First-principles data

Within DFT (r2SCAN), Ag$_4$Mg$_3$Y$_2$ (space group P$\bar{3}$m1) is found to have a lightness in the CIE L*a*b* color space of 80, an a* value of 8, a yellowness (b*) of 10 and a metric chroma C*$_{ab}$ of 13. Within r2SCAN+U, NbTiO$_4$ (space group Cmmm) is found to have a lightness in the CIE L*a*b* color space of 39, an a* value of 11, a yellowness (b*) of -8 and a metric chroma C*$_{ab}$ of 14.